Compound  Space group  Case  Functional  Cell length a [Å]  Cell length c [Å]  Density ρ [g/cm^3]  Mean nearest-neighbour distance [Å]  Shortest Si–neighbor distance in the first coordination shell [Å]  Maximum distance from Si to its first-shell neighbors [Å]
W2Ni3Si  P63/mmc  -1% uniaxial strain along [0001]  PBE  4.764  7.470  12.94  2.458  2.332  2.332